Measurements on WO3 (P21/c) find a density of 7.16 g/cm³ (specific gravity). When WO3 (space group #33) is calculated with r2SCAN+D4, the crystal density is 7.30 g/cc. We ran r2SCAN on Tb3Mg11Ru2 (space group P4/mmm) and found that its crystal density is 4.52 g/cc, its signed distance to the hull of all other phases (positive above) is 116 meV atom⁻¹ and its total density of states (TDOS) at E_F is 0.55 per eV per atom. We ran r2SCAN on YScPt (space group #62) and found that its crystal density is 8.09 g/cc, its signed distance to the hull of all other phases (positive above) is -29 meV atom⁻¹, its cohesive energy of the solid is 5.67 eV/atom and its total density of states (TDOS) at E_F is 0.95 per eV per atom. In the lab, ThAl (Cmcm) shows a density of 8.111 g/cm³ (X-ray density). We ran r2SCAN on ThAl (space group #63) and found that its crystal density is 7.96 g/cc, its signed distance to the hull of all other phases (positive above) is 17 meV atom⁻¹, its cohesive energy of the solid is 5.13 eV/atom and its total density of states (TDOS) at E_F is 0.83 per eV per atom. We ran r2SCAN on Ag4Ni5O10 (space group #156) and found that its crystal density is 7.14 g/cc, its signed distance to the hull of all other phases (positive above) is 42 meV atom⁻¹, its cohesive energy of the solid is 4.10 eV/atom and its total density of states (TDOS) at E_F is 0.45 per eV per atom. When CoSI (space group #216) is calculated with r2SCAN+rVV10, the crystal density is 5.40 g/cc, the signed distance to the hull of all other phases (positive above) is 81 meV atom⁻¹ and the cohesive energy of the solid is 3.48 eV/atom. We ran r2SCAN on LiWCl6 (space group #146) and found that its crystal density is 3.36 g/cc, its signed distance to the hull of all other phases (positive above) is 6 meV atom⁻¹ and its cohesive energy of the solid is 3.47 eV/atom. We ran r2SCAN+rVV10 on RbLuMg3Se5 (space group R3m) and found that its crystal density is 4.43 g/cc, its signed distance to the hull of all other phases (positive above) is 26 meV atom⁻¹ and its cohesive energy of the solid is 4.08 eV/atom. When IrZnGe (space group #129) is calculated with r2SCAN, the crystal density is 11.51 g/cc, the signed distance to the hull of all other phases (positive above) is 52 meV atom⁻¹, the cohesive energy of the solid is 4.41 eV/atom and the total density of states (TDOS) at E_F is 0.30 per eV per atom. We ran r2SCAN on ScMn2Al3 (space group #47) and found that its crystal density is 4.16 g/cc, its cohesive energy of the solid is 3.88 eV/atom and its total density of states (TDOS) at E_F is 0.43 per eV per atom. When RaPaUO6 (space group #129) is calculated with r2SCAN+U, the crystal density is 8.02 g/cc and the signed distance to the hull of all other phases (positive above) is 21 meV atom⁻¹. We ran r2SCAN+U on Na5Mn6Pd12O36 (space group #8) and found that its crystal density is 5.00 g/cc and its total density of states (TDOS) at E_F is 0.10 per eV per atom. When Tl3OBr (space group P63/mmc) is calculated with r2SCAN+rVV10, the crystal density is 8.88 g/cc, the signed distance to the hull of all other phases (positive above) is 9 meV atom⁻¹ and the cohesive energy of the solid is 3.06 eV/atom. We ran r2SCAN on MnNi3H (space group #221) and found that its crystal density is 8.20 g/cc, its signed distance to the hull of all other phases (positive above) is 6 meV atom⁻¹, its cohesive energy of the solid is 4.06 eV/atom and its total density of states (TDOS) at E_F is 0.64 per eV per atom. We ran r2SCAN+D4 on TaI4Br (space group I4) and found that its crystal density is 5.09 g/cc and its signed distance to the hull of all other phases (positive above) is 49 meV atom⁻¹. When delafossite CuBO2 is calculated with r2SCAN+rVV10, the crystal density is 5.92 g/cc, the signed distance to the hull of all other phases (positive above) is 684 meV atom⁻¹ and the cohesive energy of the solid is 5.21 eV/atom. When Cu2GeO4 (space group #10) is calculated with r2SCAN, the crystal density is 6.17 g/cc, the signed distance to the hull of all other phases (positive above) is 50 meV atom⁻¹ and the cohesive energy of the solid is 4.45 eV/atom. When EuAuSb (space group #194) is calculated with r2SCAN, the crystal density is 9.67 g/cc, the signed distance to the hull of all other phases (positive above) is -75 meV atom⁻¹, the cohesive energy of the solid is 3.71 eV/atom and the total density of states (TDOS) at E_F is 0.13 per eV per atom. When Na3TiOF5 (space group #4) is calculated with r2SCAN, the crystal density is 3.03 g/cc, the signed distance to the hull of all other phases (positive above) is 2 meV atom⁻¹ and the cohesive energy of the solid is 4.75 eV/atom. We ran r2SCAN+rVV10 on Cs2HgCdF6 (space group #225) and found that its crystal density is 6.30 g/cc, its signed distance to the hull of all other phases (positive above) is 1 meV atom⁻¹ and its cohesive energy of the solid is 3.41 eV/atom. We ran r2SCAN on Zr3Te (space group #82) and found that its crystal density is 7.25 g/cc, its signed distance to the hull of all other phases (positive above) is -20 meV atom⁻¹, its cohesive energy of the solid is 5.41 eV/atom and its total density of states (TDOS) at E_F is 0.70 per eV per atom. We ran r2SCAN on U2O2Cl5 (space group #63) and found that its crystal density is 4.65 g/cc, its signed distance to the hull of all other phases (positive above) is -15 meV atom⁻¹ and its cohesive energy of the solid is 5.16 eV/atom. When BaAl2 (space group #74) is calculated with r2SCAN, the crystal density is 3.89 g/cc, the signed distance to the hull of all other phases (positive above) is 9 meV atom⁻¹, the cohesive energy of the solid is 3.36 eV/atom and the total density of states (TDOS) at E_F is 0.11 per eV per atom. Measurements on CdO (Fm-3m) find a cohesive energy of 148 kcal/mol, or 3.21 eV per atom (six-coordinate structure). Measurements on CdO (cubic, Fm-3m) find a density of 8150 kg/m³, or 8.15 g/cm³ (298 K). We ran r2SCAN+rVV10 on zinc-blende CdO and found that its crystal density is 6.61 g/cc, its signed distance to the hull of all other phases (positive above) is 131 meV atom⁻¹ and its cohesive energy of the solid is 3.27 eV/atom. When NiFeGa2S5 (space group #160) is calculated with r2SCAN+rVV10, the crystal density is 4.13 g/cc and the cohesive energy of the solid is 4.14 eV/atom. When ScTaN2 (space group #194) is calculated with r2SCAN, the crystal density is 9.83 g/cc, the signed distance to the hull of all other phases (positive above) is -77 meV atom⁻¹, the cohesive energy of the solid is 7.26 eV/atom and the total density of states (TDOS) at E_F is 0.01 per eV per atom. When VOBr2 (space group Imm2) is calculated with r2SCAN+U+rVV10, the crystal density is 4.43 g/cc and the signed distance to the hull of all other phases (positive above) is -25 meV atom⁻¹. When PtSnBr6 (space group R3) is calculated with rev-vdW-DF2, the crystal density is 5.31 g/cc. We ran r2SCAN on FeW2O6 (space group #136) and found that its crystal density is 8.76 g/cc, its signed distance to the hull of all other phases (positive above) is 42 meV atom⁻¹ and its cohesive energy of the solid is 6.22 eV/atom. When half-Heusler TmPtSb is calculated with PBE, the crystal density is 11.43 g/cc, the signed distance to the hull of all other phases (positive above) is -180 meV atom⁻¹ and the total density of states (TDOS) at E_F is 0.00 per eV per atom. We ran r2SCAN on Ta2Be2CN2 (space group #166) and found that its crystal density is 11.14 g/cc, its signed distance to the hull of all other phases (positive above) is 177 meV atom⁻¹, its cohesive energy of the solid is 6.71 eV/atom and its total density of states (TDOS) at E_F is 0.03 per eV per atom. When Ba2Mg14Pd3 (space group #166) is calculated with r2SCAN, the crystal density is 3.51 g/cc, the cohesive energy of the solid is 2.41 eV/atom and the total density of states (TDOS) at E_F is 0.47 per eV per atom.